DFT results

* amorphous InGaZnO4 (cooled at 270 K/ps), Zn atom (bonded to 4 O; 2.82 Å from the defect) at an O vacancy (charge 0; the missing O was bonded to 1 In, 1 Ga and 1 Zn; nearest metals Ga at 1.6 Å, In at 2.4 Å, Zn at 2.5 Å, Zn at 2.8 Å and In at 3.0 Å): HSE06 on r2SCAN geometries (remark: such values missed their lab check; a learned potential made the glass; it may ionize in a larger cell) ⁶⁷Zn quadrupole coupling C_Q (eQV_zz/h) -23.2 MHz